Calculated properties

Al3Co14Pr2 in R-3m by r2SCAN meta-GGA (remark: 4f moments left out) => magnetic moment 1.14 μB/atom